Simulation summary

Task: estimate the r²SCAN result for tetragonal RbCsMgBr4 (I4mm, #107).
Answer: static relative permittivity 7.5

Task: estimate the r2SCAN+D3(BJ)-ATM result for trigonal Al2WO6 (P-31m, #162).
Answer: static relative permittivity 23.7

Q: What does GGA-PBEsol give for monoclinic BaSnS3 (C2/m, #12) (remark: doubtful)?
A: The static relative permittivity is 21.6.

Task: estimate the GGA-PBEsol result for triclinic CsAuSe2O8 (P-1, #2).
Answer: static relative permittivity 6.6

Task: estimate the GGA-PBEsol result for KNa2YCl6 (R3).
Answer: static relative permittivity 6.0

Task: estimate the GGA-PBEsol result for Fr2NbOF5 (I4mm) (-1.5% uniaxial strain along [100]).
Answer: static relative permittivity 7.6

Task: estimate the GGA-PBEsol result for Cs2Bi2O5 (P1) (-0.75% uniaxial strain along [100]).
Answer: static relative permittivity 13.2

Task: estimate the GGA-PBEsol result for tetragonal Sr4BaS5 (I4/mmm, #139) (using the Sr4PbS5 cell parameters).
Answer: static relative permittivity 11.7

Q: What does GGA-PBEsol give for Ag2ScInBr6 (R3)?
A: The static relative permittivity is 14.8.

Q: What does GGA-PBEsol give for tetragonal ScAl4As5 (I-4, #82) (using the GaAl4As5 cell parameters)?
A: The static relative permittivity is 12.0.

Task: estimate the GGA-PBEsol result for triclinic BaAg2HfSe3S (P1, #1).
Answer: static relative permittivity 13.9

Q: What does GGA-PBEsol give for tetragonal Be2STe (I-42d, #122) (biaxially strained by +3.6% in the (001) plane)?
A: The static relative permittivity is 8.7.

Q: What does GGA-PBEsol give for rhombohedral ScAlN2 (R-3m, #166)?
A: The static relative permittivity is 31.4.

Task: estimate the r²SCAN result for Ti2Pt2GeSi (R3m) (-1% biaxial strain in the (0001) plane).
Answer: static relative permittivity 21.7

Q: What does r²SCAN give for RhScAl2S6 (R-3)?
A: The static relative permittivity is 17.3.

Q: What does r²SCAN give for rhombohedral Ca2SeTe (R-3m, #166)?
A: The static relative permittivity is 11.5.

Task: estimate the GGA-PBEsol result for orthorhombic Y3BiO4Se2 (Amm2, #38).
Answer: static relative permittivity 36.0

Task: estimate the r²SCAN result for monoclinic MgV2O6 (C2/m, #12).
Answer: static relative permittivity 11.2

Q: What does r²SCAN give for 15R-ZnS (-4.5% uniaxial strain parallel to [1-100])?
A: The static relative permittivity is 8.3.
When unstrained ZnS (β, F-43m) is measured, the static permittivity is 8.3.

Task: estimate the r²SCAN result for tetragonal Mg2CdHgSe4 (I-42m, #121).
Answer: static relative permittivity 10.3

Q: What does GGA-PBEsol give for RbMgAsBr3Cl3 (P1)?
A: The static relative permittivity is 9.9.

Q: What does r²SCAN give for monoclinic FrAu2CuSe2 (C2/m, #12) (using the FrAu2CuS2 cell parameters)?
A: The static relative permittivity is 7.4.

Q: What does GGA-PBEsol give for LiNbO3-type ZnSnO3 (biaxially strained by +1% in the (11-20) plane) (remark: doubtful)?
A: The static relative permittivity is 17.2.

Q: What does GGA-PBEsol give for NaAlSe2 (R-3m)?
A: The static relative permittivity is 13.5.